Computed values

[HSEsol] hexagonal CuZnAs (P63mc, hexagonal) (remark: doubtful): calculated minimum vertical band gap = 0.260 eV